Simulation summary

crystal; space group; functional; N(EF) [per eV per atom]
V4KO10; #63; r²SCAN+U; 0.14
Ni5As; #12; DFT-r2SCAN; 0.99
BiPdCa; #62; DFT-r2SCAN; 0.49
Al10NiLa2; #139; DFT-r2SCAN; 0.26
CaNi4Cu8; I4/mmm; DFT-r2SCAN; 0.51
HfIr; P21/m; DFT-r2SCAN; 0.42
Al3B28; #1; DFT-r2SCAN; 0.036
AlPt9Y2; #65; DFT-r2SCAN; 0.49